Simulation summary

compound & symmetry & system & method & remark & result & observed \\
\hline
PtZr₂Si₂Ge & - & slab cut parallel to the (100) plane, ≈8-Å-thick layer with the outermost Ge substituted by Ta, indices in the ordered crystal's lattice basis & DFT-PBEsol & - & E_vac − EF 4.21 eV & - \\
(101) tetragonal Sr₂SbBr surface & I4₁/amd, #141 & film thickness 11.6 Å & WC & doubtful: it includes the strain energy of another functional's geometry & surface energy 0.37 J/m² & - \\
hexagonal CuSrP & P-6m2, #187 & neutral Cu antisite on the P site, 24-atom supercell, referenced to the pure elements & DFT-PBEsol & - & ΔEf 3.09 eV & - \\
Hg2Zn3S5 & Imm2 & (010) surface, 9.9 Å film & DFT (LDA) & doubtful: it includes the strain energy of another functional's geometry & surface energy 0.42 J/m² & - \\
tetragonal Ga₃In₄Ba & P4/mmm, #123 & neutral Ga antisite on the In site, 32 atoms per supercell & r²SCAN+D4+SOC & - & electronic DOS in a window of about ±0.4 eV centered on the Fermi energy 0.308 states/eV per atom & - \\
(100) orthorhombic perovskite sodium iron trifluoride surface & - & film thickness 5.7 Å & PBEsol+DMFT & - & calculated energy band gap 4.50 eV & - \\
orthorhombic CdCa₂AsSb & Cmc2₁, #36 & - & WC & doubtful: it includes the strain energy of another functional's geometry & formation energy -0.93 eV per atom & - \\
AsS2 & C2 & sheet, 2 layers & HSE06+D3 & - & calculated energy band gap 2.99 eV & - \\
Ir2Co3Ag & P3m1 & (11-20) surface, 4.0 Å film & DFT-HSE06 & doubtful: it includes the strain energy of another functional's geometry & surface energy 1.97 J/m² & - \\
(110) L21 InPt₂Sc surface & - & film thickness 9.2 Å & DFT-r2SCAN & - & electronic DOS in a window of about ±0.2 eV centered on the Fermi energy 0.381 states/eV per atom & - \\
CuBiSe2 & Pnma & - & SevenNet-l3i5+D3(BJ) (machine-learned potential) & - & formation energy -0.24 eV per atom & CuBiSe2 (phase not stated): formation enthalpy = -105.9 kJ/mol, or -0.2744 eV/atom (298 K, EMF) \\
tetragonal Ga₂CuV & P4/mmm, #123 & neutral vanadium antisite on the Ga site, 32-atom supercell, referenced to the pure elements & DFT-PBEsol & - & ΔEf 0.61 eV & - \\
L12 Ir₃Ti & Pm-3m, #221 & Ag substituting for Ti, 1 out of 8 & mBEEF & - & substitution energy E_sub 5.63 eV & - \\
monoclinic Sn₃Hf₂Se₁₀ & C2/m, #12 & - & r²SCAN+D3(BJ) & - & formation energy -0.84 eV per atom & - \\
Ta5Si3 & Fmmm & Cd substituting for Si (10-fold site), 1 in 12 & DFT-HSE06 & - & electronic DOS in a window of about ±0.4 eV centered on the Fermi energy 0.254 states/eV per atom & - \\
hexagonal Mo₂STe₃ & P-6m2, #187 & Nb substituting for Mo (site 1 of 3), 1 out of 12 & r²SCAN+rVV10 & - & substitution energy E_sub -1.60 eV & - \\